ωB97X-D3(BJ) predicts that the gas-phase protolysis WH2Cp2 + PH3 → WH(PH2)Cp2 + H2 has a W-P distance (new bond in the first product) of 2.52 Å, a W-P Mayer bond order (new bond in the first product) of 0.98, a Hirshfeld charge on the W in the first product of 0.21 e, a H-H distance (new bond in the second product) of 0.76 Å and a H-H Mayer bond order (new bond in the second product) of 1.00.